{"formula": "Cu(100) (clean surface)", "case": "ordered monolayer of the phosphonic acid C2H7O3P (R-PO(OH)2 → RPO3H* + ½ H2, R = ethyl), molecules packed at 4.51 per nm², 2 to a cell", "xc": "r2SCAN+rVV10 on rev-vdW-DF2 geometries", "remark": "not checked against measurements", "per-molecule reaction energy ΔEr (from the uncoated surface and gaseous reactant, ΔEr < 0 favorable) [eV]": -2.11, "Φ_bare [eV]": 4.65}
{"formula": "clean α-Al2O3(0001) surface", "case": "ordered monolayer of the phosphonic acid C11H23O3P (R-PO(OH)2 → RPO3H* + H*, R = undec-10-enyl, H* on a surface anion), molecules packed at 3.41 per nm², 2 to a cell", "xc": "optB88-vdW on rev-vdW-DF2 geometries", "remark": "not checked against measurements; protons moved, so the layer isn't quite the equation's product; includes a rearrangement of the surface", "per-molecule reaction energy ΔEr (from the uncoated surface and gaseous reactant, ΔEr < 0 favorable) [eV]": -4.83}
{"formula": "bare W(110)", "case": "ordered monolayer of the carboxylic acid C13H26O2 (R-COOH → RCOO* + ½ H2, R = dodecyl), 4.72 molecules per nm², 1 per cell", "xc": "r2SCAN+rVV10 on rev-vdW-DF2 geometries", "remark": "not checked against measurements", "per-molecule reaction energy ΔEr (from the uncoated surface and gaseous reactant, ΔEr < 0 favorable) [eV]": -3.23, "Φ_bare [eV]": 5.02}
{"formula": "clean TiN(100)", "case": "ordered monolayer of the phosphonic acid C8H19O3P (R-PO(OH)2 → RPO3* + H2, R = octyl), molecules packed at 4.48 per nm², 2 to a cell", "xc": "r2SCAN+rVV10 on rev-vdW-DF2 geometries", "remark": "not checked against measurements", "per-molecule reaction energy ΔEr (from the uncoated surface and gaseous reactant, ΔEr < 0 favorable) [eV]": -3.55, "Φ_bare [eV]": 2.79}